r2SCAN+rVV10 run on monoclinic P21/c ZrO2 with 6.25% cation-site Y doping and 1.56% of O sites vacant for charge compensation, in-plane lattice fixed to the polar phase's (111) plane at +1% biaxial strain, most stable orientation of this phase, one Zr30Y2O63 special quasirandom structure finished: Z*(Y), mean = 3.95 e, Z*(Zr), mean = 5.28 e, Z*(O), mean = -2.64 e